Calculated properties

crystal	symmetry	case	theory	remark	result
Co5Se8	F-43m	(001) surface, 9.7 Å film	PBEsol+DMFT	-	largest lasting moment of a d shell in the paramagnet 0.520 μB; largest instantaneous moment of a d shell 1.574 μB; mass enhancement of the quasiparticles 1.439
Y3Al (111) surface	Pm-3m, no. 221	10.9 Å film	DFT-PBEsol	-	density of states within about 0.2 eV of the Fermi level 1.420 states/eV per atom
WAs2	C2/m	Br substituting for As (6-fold site), 1 in 24	DFT-r2SCAN	-	lattice constant a 9.159 Å; lattice constant b 3.382 Å; lattice constant c 7.648 Å; mean distance from the doped site to its 6 nearest neighbours 2.743 Å; change in volume per atom 1.389 %
PtPd	P-6m2	neutral Pd-on-Pt antisite, 36-atom cell	optPBE-vdW	-	density of states within about 0.4 eV of the Fermi level 1.743 states/eV per atom
CaAuAgIn (110) surface	F-43m, no. 216	4.9 Å film	DFT-HSE06	doubtful: it includes the strain energy of another functional's geometry	surface energy 0.6 J/m²
BaNi2Si	-	(100) film, about 10 Å thick, with Ca for the outermost Ba	DFT-HSE06	-	density of states within about 0.2 eV of the Fermi level 0.293 states/eV per atom
MgLa2FeO6	R-3, no. 148	point defect V_Fe⁰, 40-atom cell, from the pure elements	DFT-HSE06	doubtful: it includes the strain energy of another functional's geometry	formation energy 9.0 eV
Mg2HgZnTe4	P-4m2, no. 115	point defect Ga_Zn, 1 in 4	MS-PBEl	doubtful: the moment doesn't fit the electron count, so bands are partly filled on this k-mesh	theoretical widest gap near the Fermi level 0.739 eV; theoretical gap between filled and empty levels 0.000 eV
Ag2HgGeS2Se2	Fmm2	(110) surface, 14.4 Å film	DFT-PBEsol	-	surface energy 0.4 J/m²
TiVGe (001) surface	P4/nmm, no. 129	14.0 Å film	MVS	-	theoretical band gap 0.0 eV
In5AlAsSb5	Cm	neutral In-on-Sb antisite (site 4 of 5), 36-atom cell	optB88-vdW	-	theoretical gap between filled and empty levels 0.000 eV
MoW3Ru10Cu2	Imm2	-	PET-OMAD-S (machine-learned potential)	-	transverse speed of sound in a polycrystal 3.099 km/s; elastic Debye temperature 431.9 K
RhCo3Ni2Al6	C2/m	(001) surface, 12.2 Å film	HSEsol	doubtful: it includes the strain energy of another functional's geometry	surface energy 2.2 J/m²
ZrAgZn2	Fm-3m	(110) surface, 4.5 Å film	DFT-r2SCAN	-	surface energy 1.3 J/m²
zinc-blende cadmium(II) selenide	-	point defect In_Cd, 1 in 16	DFT-PBEsol	doubtful	net spin moment of the cell 0.499 μB; largest spin moment on one atom 0.087 μB
ScNi4As2 (001) surface	P42/mnm, no. 136	7.4 Å film	DFT-PBEsol	-	density of states within about 0.2 eV of the Fermi level 0.958 states/eV per atom